First-principles data

interstitial O near the interface of orthorhombic Hf0.5Zr0.5O2(100) on amorphous SiO2, 0.4 Å into the orthorhombic Hf0.5Zr0.5O2 from interface 2, bonded to 1 Hf + 1 Si + 1 Zr at charge +2, bonded to 1 Hf + 1 Si + 1 Zr at charge -2 by TASK (remark: one site in one model; the defect moves or rebonds away from this site; the same calculation in HSE06 missed its lab check) => E(+1/0) − E_v, orthorhombic Hf0.5Zr0.5O2 0.97 eV, E(0/-2) − E_v, orthorhombic Hf0.5Zr0.5O2 1.69 eV